[transition-state theory on HSE06-D3(BJ)//r²SCAN+rVV10] Cu2O(100) with 5.6 bridging OH per nm² (a model of copper's native oxide), carrying the product of O-H* + Ru(EtCp)(dmpd) → O-Ru(EtCp)* + Hdmpd, reaction Ru(EtCp)* + H2 → RuH(EtCp)* + H* (with that H on an atom that held the fragment), 1.43 nm² cell, gas at 10 Pa (remark: not checked against measurements; its electronic state is in doubt; the precursor's own reaction is doubtful): Arrhenius activation energy of the reaction from the adsorbed state (250 °C) = 0.83 eV, log10 of the rate constant of the reaction from the adsorbed state in s⁻¹ (250 °C) = 2.9, log10 of the forward rate per site in s⁻¹, ignoring the reverse reaction (250 °C) = -4.7
[transition-state theory on HSE06-D3(BJ)//r²SCAN+rVV10] model native oxide of Mo: a-MoO3, 4.1 OH nm⁻², reaction O-H* + Ru(EtCp)2 → O-Ru(EtCp)* + EtCpH (Ru(EtCp)2 = bis(ethylcyclopentadienyl)ruthenium) at a full inhibitor layer of (dimethylamino)trimethylsilane (bound by SiMe3(NMe2) + H* → SiC3H9* + C2H7N; 2.7 per nm²), less one molecule per cell,, 1.46 nm² slab cell, gas phase at 10 Pa (remark: not checked against measurements; a lower path may exist; from a constrained structure, not a true saddle; one patch of a glass that a learned potential made; with estimated vibrations): Arrhenius activation energy of the reaction from the adsorbed state (250 °C) = 2.88 eV, log10 of the rate constant of the reaction from the adsorbed state in s⁻¹ (250 °C) = -14.5, log10 of the reverse rate constant in s⁻¹ (250 °C) = -1.8, log10 of the reaction probability per collision (250 °C) = -23.3
[transition-state theory on optB88-vdW//r²SCAN+rVV10] Co(0001) surface with a full monolayer of hydrogen adsorbed at fcc sites, reaction Ru(tmm)(CO)3 → Ru(tmm)(CO)2* + CO* (Ru(tmm)(CO)3 = tricarbonyl(trimethylenemethane)ruthenium), 0.84 nm² slab cell, gas phase at 10 Pa (remark: r2SCAN+rVV10 missed its lab check on sticking probabilities; a lower path may exist; another reaction may be faster): Arrhenius activation energy of the reaction from the adsorbed state (250 °C) = 2.08 eV, log10 of the rate constant of the reaction from the adsorbed state in s⁻¹ (250 °C) = -8.9, log10 of the reverse rate constant in s⁻¹ (250 °C) = -1.4, log10 of the forward rate per site in s⁻¹, ignoring the reverse reaction (250 °C) = -16.9
[transition-state theory on r²SCAN+rVV10] amorphous Si3N4 film surface with NH2 and NH site densities of 4.3 and 4.3 nm⁻², respectively, reaction N-H* + Hf(NMe2)4 → N-Hf(NMe2)3* + HNMe2 (Hf(NMe2)4 = tetrakis(dimethylamido)hafnium) at a full inhibitor layer of pinacolborane (bound by HBpin + H* → BC6H12O2* + H2; 1.7 per nm²), less one molecule per cell,, 1.16 nm² slab cell, gas phase at 10 Pa (remark: not checked against measurements; crowded by its periodic images; its edge-sharing tetrahedra may be unusually reactive; one patch of a glass that a learned potential made; the slab has a lower form; with estimated vibrations): Arrhenius activation energy of the reaction from the adsorbed state (250 °C) = 0.21 eV, log10 of the prefactor of the reaction from the adsorbed state in s⁻¹ (250 °C) = 13.1, log10 of the rate constant of the reaction from the adsorbed state in s⁻¹ (250 °C) = 11.1
[transition-state theory on HSE06-D3(BJ)//r²SCAN+rVV10] non-crystalline HfO2 with 6.7 surface OH groups per square nanometer, reaction O-H* + HfCl4 → O-HfCl3* + HCl at a full inhibitor layer of benzotriazole (bound by benzotriazole + OH* → C6H4N3* + H2O; 4.2 per nm²), less one molecule per cell,, 1.19 nm² slab cell, gas phase at 10 Pa (remark: not checked against measurements; an unconfirmed saddle; one patch of a glass that a learned potential made; with estimated vibrations): Arrhenius activation energy of the reaction from the adsorbed state (250 °C) = 0.92 eV, log10 of the rate constant of the reaction from the adsorbed state in s⁻¹ (250 °C) = 4.2, log10 of the reaction probability per collision (250 °C) = -4.1
[transition-state theory on rev-vdW-DF2//r²SCAN+rVV10] H-passivated Ge(100)-2×1 with each dimer atom bonded to one H, reaction Ge-H* + RuO4 → Ge-(RuO4·H)*, 1.28 nm² slab cell, gas phase at 10 Pa (remark: this method missed its lab check on sticking probabilities; a lower path may exist; an electron probably moves on adsorption; the path was followed in a higher electronic state): Arrhenius activation energy of the reaction from the adsorbed state (250 °C) = 0.10 eV, log10 of the rate constant of the reaction from the adsorbed state in s⁻¹ (250 °C) = 11.6
[transition-state theory on HSE06-D3(BJ)//r²SCAN+rVV10] NH2-terminated α-cristobalite SiO2(101) (4.9 NH2/nm²), reaction N-H* + Ru(tmm)(CO)3 → N-Ru(CO)3(tmm·H)* (Ru(tmm)(CO)3 = tricarbonyl(trimethylenemethane)ruthenium), 1.63 nm² slab cell, gas phase at 10 Pa (remark: r2SCAN+rVV10 missed its lab check on sticking probabilities; a lower path may exist; the slab has a lower form; the surface is metastable, as it has a lower form; with estimated vibrations): Arrhenius activation energy of the reaction from the adsorbed state (250 °C) = 1.18 eV, log10 of the rate constant of the reaction from the adsorbed state in s⁻¹ (250 °C) = 1.0, log10 of the reverse rate constant in s⁻¹ (250 °C) = 4.9, log10 of the forward rate per site in s⁻¹, ignoring the reverse reaction (250 °C) = -7.0
[transition-state theory on rev-vdW-DF2//r²SCAN+rVV10] bare (001) face of TiSi2 in the C54 structure (Strukturbericht notation), reaction HfCl4 → HfCl3* + Cl* at a full inhibitor layer of pyridine (bound by pyridine → C5H4N* + H*; 3.8 per nm²), less one molecule per cell,, 1.57 nm² slab cell, gas phase at 10 Pa (remark: not checked against measurements; a higher saddle may lie on the way; the slab has a lower form; with estimated vibrations): Arrhenius activation energy of the reaction from the adsorbed state (250 °C) = 1.58 eV, log10 of the rate constant of the reaction from the adsorbed state in s⁻¹ (250 °C) = -2.1, log10 of the forward rate per site in s⁻¹, ignoring the reverse reaction (250 °C) = -2.1